Simulation summary

## amorphous SiO₂ (4.1 OH/nm²), etch step (*O)SiF3 + CF2(g) → SiF3-CF2-*O (CF2 inserting into the Si-O back bond; once the site has reacted with 2 HF), at a site where one Si atom starts bonded to F at 1.56, F at 1.57, F at 1.57, O at 1.60 Å, 1.45 nm² cell
rev-vdW-DF2//r2SCAN+rVV10 results
remark: r2SCAN+rVV10 missed its lab check on barriers; one patch of a glass that a learned potential made; one site of one small amorphous model; the surface is metastable, as it has a lower form
activation barrier relative to the adsorbed state: 0.63 eV
transition-state energy relative to the separated reactants: 0.26 eV
energy barrier for the back reaction: 1.12 eV

## Si(001)-(2×1) with SB steps having rebonded edges and H passivation away from the reaction site, reaction Si2H6(g) → SiH3* + SiH3* (dissociative adsorption) at two neighbouring rebonded atoms at a step's foot (bare Si and bare Si), 4.73 nm² cell
RPBE//r2SCAN+rVV10 results
remark: r2SCAN+rVV10 missed its lab check on barriers
activation barrier relative to the adsorbed state: 0.27 eV
transition-state energy relative to the separated reactants: 0.48 eV
activation energy for the back reaction: 2.60 eV
overall activation energy, largest rise from any state to a later one: 0.48 eV